HSE06 predicts that interstitial Cu in 2H-MoTe<sub>2</sub> has a shortest Cu–Te separation, defect charge 0 of 2.48 angstrom.